At the PBEsol level, SrAl (space group #63) shows an electron-phonon mass enhancement parameter λ of 0.343 and an electron mean free path at room temperature of 4.821 nm.